clean tungsten (110) surface, reaction [C5H7O2]* + MoCp2H2 → H* + [C5H7O2]MoH(C5H5)2* (MoCp2H2 = bis(cyclopentadienyl)dihydridomolybdenum) at a full inhibitor layer of acetylacetone (enol) (bound by Hacac → C5H7O2* + ½ H2; 2.7 per nm²), 1.48 nm² cell, gas at 10 Pa by transition-state theory on optB88-vdW//r²SCAN+rVV10 (remark: not checked against measurements; from a constrained structure, not a true saddle; the final products' energy is unknown; with estimated vibrations) -> log10(r_net / s⁻¹) per site at 150 °C, competing reactions neglected -57.6, log10(r_net / s⁻¹) per site at 250 °C, competing reactions neglected -46.8, log10(r_net / s⁻¹) per site at 350 °C, competing reactions neglected -39.4
amorphous HfO2 surface bearing 6.7 OH groups per nm², reaction Mo(NMe2)4 → Mo(NMe2)3* + NMe2* (Mo(NMe2)4 = tetrakis(dimethylamido)molybdenum), 1.19 nm² cell, gas at 10 Pa by transition-state theory on HSE06-D3(BJ)//r²SCAN+rVV10 (remark: r2SCAN+rVV10 missed its lab check on sticking probabilities; a lower path may exist; a spin crossing wasn't calculated; a structure isn't fully relaxed; crowded by its periodic images; one patch of a glass that a learned potential made; other bonds change too; the path was followed in a higher electronic state; the product can fall back, so it assumes a further step that takes 1 s; with estimated vibrations) -> log10(r_net / s⁻¹) per site at 150 °C, competing reactions neglected -17.5, log10(r_net / s⁻¹) per site at 250 °C, competing reactions neglected -17.8, log10(r_net / s⁻¹) per site at 350 °C, competing reactions neglected -18.1, log10(r_net / s⁻¹) per site at 450 °C, competing reactions neglected -18.2
H/O/TiN(111) with a full O layer on the next-layer N sites and an H:O ratio of 1:3, H sitting on O, reaction C5H13O3Si* + H2 → C5H14O3Si + H* at a full inhibitor layer of trimethoxy(propyl)silane (bound by Si(nPr)(OMe)3 + H* → SiC5H13O2* + CH4O; 1.8 per nm²), 1.62 nm² cell, gas at 10 Pa by transition-state theory on rev-vdW-DF2//r²SCAN+rVV10 (remark: r2SCAN+rVV10 missed its lab check on layers' densities and losses) -> log10(r_net / s⁻¹) per site at 150 °C, competing reactions neglected -26.7, log10(r_net / s⁻¹) per site at 250 °C, competing reactions neglected -21.1, log10(r_net / s⁻¹) per site at 350 °C, competing reactions neglected -17.3, log10(r_net / s⁻¹) per site at 450 °C, competing reactions neglected -14.5
methylated a-SiO2 (SiOCH model) with 2.8 Si-CH3 and 1.4 OH per nm², reaction O-[C3H9Si]* + SiH(NMe2)3 → O-SiH(NMe2)2* + [C3H9Si]NMe2 (SiH(NMe2)3 = tris(dimethylamino)silane) at a full inhibitor layer of (dimethylamino)trimethylsilane (bound by SiMe3(NMe2) + H* → SiC3H9* + C2H7N; 0.7 per nm²), 1.45 nm² cell, gas at 10 Pa by transition-state theory on optB88-vdW//r²SCAN+rVV10 (remark: not checked against measurements; from a constrained structure, not a true saddle; one patch of a glass that a learned potential made; the slab may have a lower form; with estimated vibrations) -> log10(r_net / s⁻¹) per site at 150 °C, competing reactions neglected -16.2, log10(r_net / s⁻¹) per site at 250 °C, competing reactions neglected -13.8, log10(r_net / s⁻¹) per site at 350 °C, competing reactions neglected -12.0